Task: estimate the HSE06 result for a peroxide center from intrinsic hole trapping in amorphous InGaZnO4 (q = +2) (on atoms within a few Å of an O site at the top of the valence band, originally bonded to Zn at 1.95 Å, Ga at 1.95 Å, Zn at 2.00 Å, In at 2.17 Å) (remark: a learned potential made the glass; not checked against measurements, and a related check on crystals missed; one site in one model).
Answer: transition level (+2/0) below E_c 1.85 eV and transition level (+2/0) above E_v 0.51 eV